First-principles data

Calculations on [MnF2(OH)(H2O)3]⁻ in aqueous solution (octahedral, sextet) with B3LYP-D4/C-PCM with 12 explicit outer waters yield an average manganese–fluorine bond length of 2.102 Å, an average Mn–O distance to the hydroxo ligands of 2.143 Å, a d_avg(Mn–OH₂) of 2.302 Å, a number of H-bonds donated by the solute to the outer waters of 4 and a number of H-bonds accepted by the solute from the outer waters of 7.